DFT results

crystal, case, functional, remark, shortest bond length between an W atom of the adsorbate and an N atom of the surface [Å], shortest bond length between an N atom of the adsorbate and an Si atom of the surface [Å], largest Δr(W–N) upon adsorption [Å], largest Δr(C–N) upon adsorption [Å], "largest C-C bond length change, adsorbed minus free molecule [Å]"
W(NtBu)2(NMe2)2 adsorbed on bare β-Si3N4(0001), "coverage 0.67 per nm², intact", r²SCAN+rVV10, "partly dissociated, with a bond stretched by over 18%; the surface is metastable, as it has a lower form", 2.34, 1.73, 0.440, 0.065, 0.036